Computed values

According to PBEsol, the (11-20) trigonal Al2Ni3Ti surface (P-3m1) (4.1-Å-thick slab) has an average nearest-neighbor distance of 2.405 Å, a slab thickness between the outermost nuclei of 2.151 Å and a shortest interatomic distance of 2.361 Å. At the PBE level, the (0001) surface of β-Ge3N4 (P63/m) (4.7 Å film) shows an average nearest-neighbor distance of 1.800 Å, a slab thickness between the outermost nuclei of 3.825 Å and a shortest interatomic distance of 1.743 Å. At the r²SCAN level, rhombohedral La3O14YZr4 (R-3m) shows an average electron effective mass of 0.90 m0. At the PET-MAD-S 1.6 (machine-learned potential) level, orthorhombic ordered ZnSe0.6Te0.4 (Imm2) (remark: without LO-TO splitting) shows a highest optical phonon frequency at Γ of 226 cm-1.